{"compound": "GeSi7", "space_group": "P-43m", "method": "r²SCAN + spin-orbit coupling", "remark": "The undoped crystal's own electrons and holes change the coefficient by 10 μV/K or more up to 10¹⁸ per cm³ at 600 K and up to 10¹⁹ at 900 K, and the second set's often at heavier doping and lower temperature too. Those values hang on the gap, and on giving electrons and holes the same relaxation time. r2SCAN usually makes a gap too narrow. HSE06 gives these bands a gap of 0.94 eV", "undoped carriers of each sign (300 K) [per cm³]": 1.7e+14, "undoped carriers of each sign (600 K) [per cm³]": 1.5e+17, "undoped carriers of each sign (900 K) [per cm³]": 2.1e+18}
{"compound": "BaNi2S4", "space_group": "P2_1/m, No. 11", "method": "r²SCAN + spin-orbit coupling", "remark": "The undoped crystal's own electrons and holes change the coefficient by 10 μV/K or more up to 10¹⁸ per cm³ at 600 K and up to 10²⁰ at 900 K, and the second set's often at heavier doping and lower temperature too. Those values, of which some even have their sign reversed, hang on the gap, and on giving electrons and holes the same relaxation time. r2SCAN usually makes a gap too narrow. HSE06 gives these bands a gap of 1.95 eV", "undoped carriers of each sign (600 K) [per cm³]": 2.4e+17, "undoped carriers of each sign (900 K) [per cm³]": 5.7e+18}
{"compound": "La4O4Se2S", "space_group": "Amm2, No. 38", "method": "r²SCAN + spin-orbit coupling", "undoped carriers of each sign (900 K) [per cm³]": 1.1e+15}
{"compound": "AsS2", "space_group": "P-1, No. 2", "method": "r²SCAN + spin-orbit coupling", "undoped carriers of each sign (900 K) [per cm³]": 1e+16}
{"compound": "CaCuScSeS2", "space_group": "Cmcm, No. 63", "method": "HSE06 + spin-orbit coupling", "undoped carriers of each sign (900 K) [per cm³]": 4.1e+15}
{"compound": "InBi", "space_group": "P4/nmm, No. 129", "method": "HSE06 + spin-orbit coupling", "undoped carriers of each sign (300 K) [per cm³]": 2e+20, "undoped carriers of each sign (600 K) [per cm³]": 2.3e+20, "undoped carriers of each sign (900 K) [per cm³]": 2.9e+20}
{"compound": "CsGeTaS5", "space_group": "P-1, No. 2", "method": "r²SCAN + spin-orbit coupling", "remark": "The undoped crystal's own electrons and holes change the coefficient by 10 μV/K or more up to 10¹⁸ per cm³ at 900 K, and the second set's often at heavier doping and lower temperature too. Those values hang on the gap, and on giving electrons and holes the same relaxation time. r2SCAN usually makes a gap too narrow. HSE06 gives these bands a gap of 1.70 eV", "undoped carriers of each sign (600 K) [per cm³]": 2e+15, "undoped carriers of each sign (900 K) [per cm³]": 2e+17}
{"compound": "Cu2HfSeS2", "space_group": "C2/m, No. 12", "method": "HSE06 + spin-orbit coupling", "undoped carriers of each sign (900 K) [per cm³]": 9.6e+15}
{"compound": "AgCuZnGeTe4", "space_group": "I-4, No. 82", "method": "HSE06 + spin-orbit coupling", "undoped carriers of each sign (300 K) [per cm³]": 1.8e+17, "undoped carriers of each sign (600 K) [per cm³]": 3.4e+18, "undoped carriers of each sign (900 K) [per cm³]": 1.3e+19}
{"compound": "AgBiSnS3", "space_group": "P2_1/m, No. 11", "method": "r²SCAN + spin-orbit coupling", "remark": "The undoped crystal's own electrons and holes change the coefficient by 10 μV/K or more up to 10¹⁸ per cm³ at 900 K, and the second set's often at heavier doping and lower temperature too. Those values hang on the gap, and on giving electrons and holes the same relaxation time. r2SCAN usually makes a gap too narrow. HSE06 gives these bands a gap of 1.23 eV", "undoped carriers of each sign (600 K) [per cm³]": 1.5e+16, "undoped carriers of each sign (900 K) [per cm³]": 6.9e+17}
{"compound": "Cu2GeS3", "space_group": "Imm2, No. 44", "method": "HSE06 + spin-orbit coupling", "undoped carriers of each sign (600 K) [per cm³]": 1.4e+17, "undoped carriers of each sign (900 K) [per cm³]": 2.4e+18}
{"compound": "Ba4SbPO", "space_group": "I4mm, No. 107", "method": "HSE06 + spin-orbit coupling", "undoped carriers of each sign (600 K) [per cm³]": 6.2e+14, "undoped carriers of each sign (900 K) [per cm³]": 4.4e+16}
{"compound": "Y3AlC3", "space_group": "Pmma, No. 51", "method": "HSE06 + spin-orbit coupling", "undoped carriers of each sign (300 K) [per cm³]": 3.2e+21, "undoped carriers of each sign (600 K) [per cm³]": 3.2e+21, "undoped carriers of each sign (900 K) [per cm³]": 3.3e+21}
{"compound": "K5CuSb2", "space_group": "R-3m", "method": "HSE06 + spin-orbit coupling", "undoped carriers of each sign (900 K) [per cm³]": 1.3e+16}
{"compound": "alpha-BaZn2As2", "space_group": "Pnma, No. 62", "method": "HSE06 + spin-orbit coupling", "undoped carriers of each sign (600 K) [per cm³]": 2.1e+16, "undoped carriers of each sign (900 K) [per cm³]": 4.6e+17}
{"compound": "Sr2CaPN", "space_group": "P4/mmm, No. 123", "method": "r²SCAN + spin-orbit coupling", "remark": "The undoped crystal's own electrons and holes change the coefficient by 10 μV/K or more up to 10¹⁹ per cm³ at 900 K, and the second set's often at heavier doping and lower temperature too. Those values hang on the gap, and on giving electrons and holes the same relaxation time. r2SCAN usually makes a gap too narrow. HSE06 gives these bands a gap of 1.06 eV", "undoped carriers of each sign (600 K) [per cm³]": 3.8e+16, "undoped carriers of each sign (900 K) [per cm³]": 7.1e+17}
{"compound": "Ba2ZnSbP", "space_group": "P2_1/m, No. 11", "method": "r²SCAN + spin-orbit coupling", "remark": "The undoped crystal's own electrons and holes change the coefficient by 10 μV/K or more up to 10¹⁸ per cm³ at 600 K and up to 10¹⁹ at 900 K, and the second set's often at heavier doping and lower temperature too. Those values hang on the gap, and on giving electrons and holes the same relaxation time. r2SCAN usually makes a gap too narrow. HSE06 gives these bands a gap of 0.92 eV", "undoped carriers of each sign (600 K) [per cm³]": 1.5e+17, "undoped carriers of each sign (900 K) [per cm³]": 2.4e+18}
{"compound": "Ag3Sc(AsO4)2", "space_group": "C2/m, No. 12", "method": "r²SCAN + spin-orbit coupling", "remark": "The undoped crystal's own electrons and holes change the coefficient by 10 μV/K or more up to 10¹⁸ per cm³ at 900 K, and the second set's often at heavier doping and lower temperature too. Those values hang on the gap, and on giving electrons and holes the same relaxation time. r2SCAN usually makes a gap too narrow. HSE06 gives these bands a gap of 2.61 eV; The holes are so heavy that they may hop rather than move in bands, which the calculation assumes", "undoped carriers of each sign (900 K) [per cm³]": 4e+16}
{"compound": "NaSmSe2", "space_group": "R-3m, No. 166", "method": "r²SCAN + spin-orbit coupling", "undoped carriers of each sign (900 K) [per cm³]": 6.2e+14}
{"compound": "LiP", "space_group": "P2_1/c, No. 14", "method": "r²SCAN + spin-orbit coupling", "remark": "The undoped crystal's own electrons and holes change the coefficient by 10 μV/K or more up to 10¹⁸ per cm³ at 900 K, and the second set's often at heavier doping and lower temperature too. Those values hang on the gap, and on giving electrons and holes the same relaxation time. r2SCAN usually makes a gap too narrow. HSE06 gives these bands a gap of 1.49 eV", "undoped carriers of each sign (600 K) [per cm³]": 1.9e+15, "undoped carriers of each sign (900 K) [per cm³]": 1.5e+17}
{"compound": "RuPSe", "space_group": "P2_1/c, No. 14", "method": "r²SCAN + spin-orbit coupling", "remark": "The undoped crystal's own electrons and holes change the coefficient by 10 μV/K or more up to 10¹⁹ per cm³ at 600 K and up to 10²⁰ at 900 K, and the second set's often at heavier doping and lower temperature too. Those values hang on the gap, and on giving electrons and holes the same relaxation time. r2SCAN usually makes a gap too narrow. HSE06 gives these bands a gap of 0.81 eV", "undoped carriers of each sign (300 K) [per cm³]": 5.3e+16, "undoped carriers of each sign (600 K) [per cm³]": 4.1e+18, "undoped carriers of each sign (900 K) [per cm³]": 2.5e+19}
{"compound": "AgScCr2O8", "space_group": "I-4m2, No. 119", "method": "HSE06 + spin-orbit coupling", "undoped carriers of each sign (900 K) [per cm³]": 6.8e+15}
{"compound": "Zn4(P2S6)3", "space_group": "C2/m, No. 12", "method": "r²SCAN + spin-orbit coupling", "undoped carriers of each sign (900 K) [per cm³]": 1.9e+15}
{"compound": "orthorhombic SrPbO3", "space_group": "Pnma, No. 62", "method": "HSE06 + spin-orbit coupling", "undoped carriers of each sign (900 K) [per cm³]": 2.7e+16}
{"compound": "SrCaZnAsP", "space_group": "Cmc2_1, No. 36", "method": "HSE06 + spin-orbit coupling", "undoped carriers of each sign (900 K) [per cm³]": 7.7e+15}
{"compound": "Ca3VN3", "space_group": "Cmcm", "method": "r²SCAN + spin-orbit coupling", "remark": "The undoped crystal's own electrons and holes change the coefficient by 10 μV/K or more up to 10¹⁹ per cm³ at 900 K, and the second set's often at heavier doping and lower temperature too. Those values hang on the gap, and on giving electrons and holes the same relaxation time. r2SCAN usually makes a gap too narrow. HSE06 gives these bands a gap of 1.89 eV", "undoped carriers of each sign (600 K) [per cm³]": 1.9e+16, "undoped carriers of each sign (900 K) [per cm³]": 1.1e+18}
{"compound": "LuBiO4", "space_group": "P2/c, No. 13", "method": "r²SCAN + spin-orbit coupling", "remark": "The undoped crystal's own electrons and holes change the coefficient by 10 μV/K or more up to 10¹⁹ per cm³ at 900 K, and the second set's often at heavier doping and lower temperature too. Those values, of which some even have their sign reversed, hang on the gap, and on giving electrons and holes the same relaxation time. r2SCAN usually makes a gap too narrow. HSE06 gives these bands a gap of 2.06 eV", "undoped carriers of each sign (600 K) [per cm³]": 1.5e+16, "undoped carriers of each sign (900 K) [per cm³]": 6e+17}
{"compound": "BaAlGeF", "space_group": "P4/nmm, No. 129", "method": "HSE06 + spin-orbit coupling", "undoped carriers of each sign (300 K) [per cm³]": 9.6e+19, "undoped carriers of each sign (600 K) [per cm³]": 1.6e+20, "undoped carriers of each sign (900 K) [per cm³]": 2.1e+20}
{"compound": "LiRh2Si2", "space_group": "P4/mbm, No. 127", "method": "HSE06 + spin-orbit coupling", "undoped carriers of each sign (300 K) [per cm³]": 7.5e+21, "undoped carriers of each sign (600 K) [per cm³]": 7.6e+21, "undoped carriers of each sign (900 K) [per cm³]": 7.7e+21}
{"compound": "Yb4As2O", "space_group": "I4/mmm, No. 139", "method": "r²SCAN + spin-orbit coupling", "remark": "The undoped crystal's own electrons and holes change the coefficient by 10 μV/K or more up to 10²¹ per cm³ at 300 K, up to 10²¹ at 600 K and up to 10²¹ at 900 K, and the second set's often at heavier doping and lower temperature too. Those values, of which some even have their sign reversed, hang on the overlap, and on giving electrons and holes the same relaxation time. r2SCAN can close a real gap; The holes are so heavy that they may hop rather than move in bands, which the calculation assumes", "undoped carriers of each sign (300 K) [per cm³]": 3.4e+20, "undoped carriers of each sign (600 K) [per cm³]": 1.1e+21, "undoped carriers of each sign (900 K) [per cm³]": 2e+21}
{"compound": "ScSiTe3", "space_group": "P-31m", "method": "r²SCAN + spin-orbit coupling", "remark": "The undoped crystal's own electrons and holes change the coefficient by 10 μV/K or more up to 10¹⁸ per cm³ at 600 K and up to 10¹⁹ at 900 K, and the second set's often at heavier doping and lower temperature too. Those values hang on the gap, and on giving electrons and holes the same relaxation time. r2SCAN usually makes a gap too narrow. HSE06 gives these bands a gap of 0.97 eV", "undoped carriers of each sign (300 K) [per cm³]": 2.2e+14, "undoped carriers of each sign (600 K) [per cm³]": 2.6e+17, "undoped carriers of each sign (900 K) [per cm³]": 3.8e+18}
{"compound": "GaGeAsSe", "space_group": "P3m1, No. 156", "method": "r²SCAN + spin-orbit coupling", "remark": "The undoped crystal's own electrons and holes change the coefficient by 10 μV/K or more up to 10¹⁸ per cm³ at 900 K, and the second set's often at heavier doping and lower temperature too. Those values hang on the gap, and on giving electrons and holes the same relaxation time. r2SCAN usually makes a gap too narrow. HSE06 gives these bands a gap of 1.10 eV", "undoped carriers of each sign (600 K) [per cm³]": 2.6e+16, "undoped carriers of each sign (900 K) [per cm³]": 6.5e+17}